First-principles data

* perovskite SrNbNO₂: MS2 energy relative to the Ima2 structure 52.30 meV/atom